Simulation summary

Formula & System & Method & Remark & Defect transition level (-2/-3) above E_V of InAs [eV] \\
\hline
In vacancy close to the interface between HfO2 and the In-terminated InAs(001) surface & 3.5 Å into the InAs from interface 2, the lower cation-terminated (001) face of InAs against HfO2, at a site bonded to 4 As & TASK & one site in one model; a metastable level in HSE06; a nearby site is lower; a lower state of another sort isn't counted; the same calculation in HSE06 missed its lab check & 0.26 \\